{"formula": "Sc₂IrAg", "sg": "P4/mmm", "xc": "HSE06", "density of states within about 0.4 eV of the Fermi level [states/eV per atom]": 0.455}
{"formula": "CrNbCN", "sg": "P4/mmm", "case": "neutral carbon vacancy, 32 atoms per supercell", "xc": "r2SCAN", "density of states within about 0.4 eV of the Fermi level [states/eV per atom]": 0.365, "net spin moment of the cell [μB]": 0.000, "largest spin moment on one atom [μB]": 2.795}
{"formula": "face-centered cubic zirconium", "case": "substitutional tungsten dopant, substitution level 1/27", "xc": "r2SCAN", "density of states within about 0.4 eV of the Fermi level [states/eV per atom]": 1.404}
{"formula": "NbAu2", "sg": "I4/mmm", "xc": "LDA", "density of states within about 0.4 eV of the Fermi level [states/eV per atom]": 0.698}
{"formula": "W₂Cr₂CN₃", "sg": "P6̄m2", "xc": "AM05", "density of states within about 0.4 eV of the Fermi level [states/eV per atom]": 0.557}
{"formula": "Nb₂Pd₉Zn", "sg": "P4/mmm", "xc": "HSEsol", "remark": "doubtful: the average over energy may be far from the value at the Fermi level itself, and can even change the other way", "density of states within about 0.4 eV of the Fermi level [states/eV per atom]": 0.383}
{"formula": "In3GaAl2N4P2", "sg": "C2", "xc": "HSE06", "density of states within about 0.4 eV of the Fermi level [states/eV per atom]": 0.046}
{"formula": "Ru₂Ir₂Co", "sg": "Immm", "xc": "mBEEF", "density of states within about 0.4 eV of the Fermi level [states/eV per atom]": 0.925, "spin polarisation near the Fermi level [%]": -4.66, "largest spin moment on one atom [μB]": 1.606}
{"formula": "Fe₄CoAl₅", "sg": "P4/mmm", "xc": "r2SCAN", "remark": "doubtful", "density of states within about 0.4 eV of the Fermi level [states/eV per atom]": 0.802, "spin polarisation near the Fermi level [%]": -70.57, "largest spin moment on one atom [μB]": 1.249}
{"formula": "Pt₃In₂", "sg": "P6₃/mmc", "case": "substitutional strontium impurity at the indium site (site 1 of 3), substitution level 1/16", "xc": "r2SCAN", "density of states within about 0.4 eV of the Fermi level [states/eV per atom]": 0.239}
{"formula": "TaRhCoZn", "sg": "I-4m2", "xc": "r2SCAN", "density of states within about 0.4 eV of the Fermi level [states/eV per atom]": 0.375}
{"formula": "MnAu₅Cu₂", "sg": "Pbam", "xc": "r2SCAN", "density of states within about 0.4 eV of the Fermi level [states/eV per atom]": 0.301, "spin polarisation near the Fermi level [%]": -12.48, "largest spin moment on one atom [μB]": 4.297}
{"formula": "Au₆Cu₃Ga₂", "sg": "P1̄", "case": "neutral gold vacancy (next to 6 Au, 4 Cu and 2 Ga), 33 atoms per supercell", "xc": "MS-B86bl", "density of states within about 0.4 eV of the Fermi level [states/eV per atom]": 0.297}
{"formula": "tungsten hemiboride (W₂B)", "sg": "I4/mcm", "case": "substitutional iron impurity at the tungsten site, with 6.25% iron", "xc": "HISS", "density of states within about 0.4 eV of the Fermi level [states/eV per atom]": 0.336, "spin polarisation near the Fermi level [%]": -0.51, "net spin moment of the cell [μB]": 2.55, "largest spin moment on one atom [μB]": 3.100}
{"formula": "Zr₆B₂CS₃", "sg": "P1̄", "xc": "HSE06", "density of states within about 0.4 eV of the Fermi level [states/eV per atom]": 0.262}
{"formula": "Sc₃SiSe₂", "sg": "Immm", "case": "substitutional sulfur impurity at the selenium site, with 10% sulfur", "xc": "r2SCAN", "density of states within about 0.4 eV of the Fermi level [states/eV per atom]": 0.330}
{"formula": "YAu₂GaAl", "sg": "P4/nmm", "case": "neutral gallium vacancy, 30 atoms per supercell", "xc": "HSE06", "density of states within about 0.4 eV of the Fermi level [states/eV per atom]": 0.374}
{"formula": "Hf₅S₈", "sg": "R3̄m", "case": "substitutional chlorine impurity at the sulfur site (3-fold site), substitution level 1/16", "xc": "PBEsol", "density of states within about 0.4 eV of the Fermi level [states/eV per atom]": 0.342}
{"formula": "ZrTaCo₄", "sg": "F4̄3m", "xc": "HISS", "density of states within about 0.4 eV of the Fermi level [states/eV per atom]": 0.452, "spin polarisation near the Fermi level [%]": 41.76, "largest spin moment on one atom [μB]": 1.826}
{"formula": "SnGe", "sg": "Cm", "xc": "optB88-vdW", "density of states within about 0.4 eV of the Fermi level [states/eV per atom]": 0.122}
{"formula": "CoNi₂Sb", "sg": "P4/mmm", "xc": "TASK", "density of states within about 0.4 eV of the Fermi level [states/eV per atom]": 0.838}
{"formula": "IrNiPd₄", "sg": "Amm2", "xc": "r2SCAN", "density of states within about 0.4 eV of the Fermi level [states/eV per atom]": 1.081, "spin polarisation near the Fermi level [%]": -25.13, "largest spin moment on one atom [μB]": 1.205, "energy of mixing from IrNi5 and IrPd5 in the Amm2 structure [meV/atom]": -1.058}
{"formula": "TiTaAl₄", "sg": "Cmcm", "case": "substitutional silver impurity at the titanium site, substitution level 1/6", "xc": "LAK", "density of states within about 0.4 eV of the Fermi level [states/eV per atom]": 0.382}
{"formula": "Sr₂Ir₂GaSi", "sg": "P4mm", "case": "substitutional arsenic impurity at the silicon site, substitution level 1/4", "xc": "WC", "density of states within about 0.4 eV of the Fermi level [states/eV per atom]": 0.510}